Computed values

bare (010) surface of NiSi (space group Pnma, b < a and b < c), surface Ni atom (bonded to 5 Si, and to Al of the adsorbate; 0.1 Å below the adsorbate-free surface's top heavy atom) beside reacted AlMe2Cl (split into CH3AlCl (on Ni and Si) and CH3 (on Si)), adsorbed at a surface density of 0.89 × 10¹⁴ per cm²
functional: r2SCAN ΔSCF on r2SCAN+rVV10 geometries
remark: its lab check passed, but had no case like this; the thin slab distorts; the surface is metastable, as it has a lower form; other products may be lower
core-level Ni 2p3/2 binding-energy shift (relative to the substrate's own line): -0.44 eV
initial-state part of the Ni 2p3/2 shift (relative to the substrate's own line): -0.48 eV
final-state (screening) part of the Ni 2p3/2 shift (relative to the substrate's own line): 0.04 eV